## adsorbed atomic O on Si-terminated CoSi2(111) precovered with SiCl at 5.4 × 10¹⁴ cm⁻², slab cell with a surface area of 1.12 nm²
rev-vdW-DF2 results
remark: this method missed its lab check on clean surfaces
formation energy with H2O(g) and H2(g) as reference states: -0.09 eV
ΔΔE_ads vs. clean surface (positive = weaker binding): 0.03 eV

## V_O defect in amorphous Ga-Zn oxide, Ga/Zn = 1/5, number of atoms: 150, sample index: 4
HSE06 (relaxed in HSE06) results
remark: a learned potential made the glass; not checked against measurements; the RPA puts such levels lower in energy
defect level +2/0 below E_C (positive = below the CBM), with each charge state at its minimum-energy site: 0.14 eV

## free pair of neutral oxygen and zinc atoms, for the lowest-energy unrestricted determinant found
scalar-relativistic r²SCAN results
⟨S²⟩ at 1.5 Å: 0.00
⟨S²⟩ at 1.6 Å: 0.00

## (001) TiO2/GeO2 SL (anatase), alternating layers 2 and 2 cation planes thick, no external stress, P21/m structure, ideal anatase setting with a ≤ b
PBEsol on r²SCAN+rVV10 geometries results
remark: not checked against measurements
mean Z*_aa(Ge): 4.21 e
avg. Ge Born effective charge (BEC, bb component): 4.26 e
average c-axis Born charge of germanium: 4.65 e
mean Z*_aa(Ti): 6.00 e
avg. Ti Born effective charge (BEC, bb component): 6.37 e
average c-axis Born charge of titanium: 4.70 e

## In-Ga-Zn oxide (amorphous, 1:3:6 metal atomic ratio), Zn atom (bonded to 4 O; 2.56 Å from the defect) at interstitial H (charge -1; as a hydroxyl; nearest metals Zn at 2.4 Å, Zn at 2.5 Å, Zn at 2.6 Å, Ga at 2.6 Å and Zn at 3.0 Å)
r²SCAN results
remark: such values missed their lab check; a learned potential made the glass; metals trap two of the electrons, and in HSE06 such forms are almost never as stable as charge +1; includes a lasting rearrangement of the glass
zinc-67 quadrupolar coupling C_Q: 22.6 MHz
quadrupolar asymmetry: 0.74

## wurtzite GaN with Lu on 16.7% of the cation sites, (0001) film at 0% biaxial strain, one quasi-random Ga40Lu8N48 cell
r²SCAN results
remark: the same calculation in r2SCAN+rVV10 missed its lab check
high-frequency relative permittivity ε_∞ perpendicular to c: 5.63
electronic contribution-only relative permittivity ε_∞,33, 3 ∥ c: 5.77

## aqueous oxidation of the Si-Si bond of SiF-Si across the dimer of a nine-atom cage cut from Si(100) and capped with H (a cluster model of silicon) by HO2⁻, 3 extra explicit H2O, [etchant] = 1 M, multistep oxidation pathway
ωB97M-V/C-PCM//B3LYP-D4 results
remark: this method missed its lab check
Gibbs free energy of the reactant complex relative to the separated reactants at 25 °C: 24.0 kJ mol⁻¹
first transition-state free energy with respect to infinitely separated reactants (silicon–oxygen bond formation and hydrogen transfer, 25 °C): 35.2 kJ mol⁻¹
G_rel of the 1st intermediate (adduct, T = 25 °C, referenced to separated reactants): -28.8 kJ mol⁻¹
Gibbs free energy of TS2 (Si–Si bond cleavage) relative to the separated reactants at 25 °C: -14.4 kJ mol⁻¹
ΔG(separated reactants → Int2) at 25 °C, with the bond cleaved and a new substituent on the central atom: -34.2 kJ mol⁻¹
Gibbs energy of the third transition state relative to the separated reactants (Si-O forms, O-O breaks and 2 H transfers, 25 °C): 14.0 kJ/mol

## a-InGaZnO4 at a low density of 5.53 g/cm³, O atom (bonded to 2 Ga and 1 Zn; 3.13 Å from the defect) at interstitial H (charge +1; as a hydroxyl; nearest metals Zn at 2.3 Å, Zn at 2.4 Å, In at 2.5 Å, Ga at 2.7 Å and Ga at 3.4 Å)
HSE06 on r²SCAN geometries results
remark: such values missed their lab check; a learned potential made the glass
¹⁷O QCC (C_Q): 5.69 MHz